crystal	system	method	remark	isotropic ⁷³Ge hyperfine constant [MHz]	uniaxial part (A∥ − A_iso)/2 of the Ge-73 hyperfine tensor [MHz]
diamond-cubic germanium	Mg on a lattice site, at the measured lattice, charge -1, spin 1/2, about Cs symmetry, nucleus: Ge with 4 Ge at 2.45 Å, 3.88 Å from the atom with the most spin, mean of 2 alike	PBEsol on HSE06 geometries	not fully relaxed; probably depends on the cell's size; sensitive to the k-mesh; the isotropic part lacks core polarization	-2.50	-1.62